With LDA, we obtain for tetragonal Sr₂TiNbO₆ (P4/mmm) (under biaxial strain of +1.6% in the (100) plane) an electronic density of states near the Fermi level (within about 0.2 eV) of 0.217 states/eV per atom.